Calculated properties

compound  space group  system  functional  result
MgBa2As2  Cmc21  As self-interstitial (As(i))  r²SCAN+rVV10 with HSE06 band edges  zero-phonon line (ZPL) for electron capture at q = +1 0.77 eV; reorganization energy for electron capture by the q = +1 defect 0.47 eV
hafnon (hafnium silicate)  -  O vacancy (VO)  hybrid DFT (HSE06)  zero-phonon line (ZPL) for electron capture at q = +1 4.16 eV; reorganization energy for electron capture by the q = +1 defect 1.43 eV; average vibrational quantum for electron capture by a centre of charge +1 70 meV; lower limit of the Huang-Rhys parameter for electron capture at q = +1 20.4; classical electron capture barrier for charge state +1 1.30 eV; free-to-bound emission peak (radiative electron capture, initial q = +1) 2.73 eV